Computed values

compound & system & theory & remark & potential step at an applied field of -2 V/nm [mV] & potential step at an applied field of 0 V/nm [mV] & potential step at an applied field of 2 V/nm [mV] \\
\hline
a CuInP2S6-type monolayer of CuBiP2Se6 in its polar form & the polar form is taken with its dipole pointing up, in an applied vertical field D/ε0, positive upward, atoms held fixed, steps are vacuum above minus below, without the applied field's own drop & HSE06 on r2SCAN+rVV10 geometries & not checked against measurements & -827.7 & 288.4 & 1404.4 \\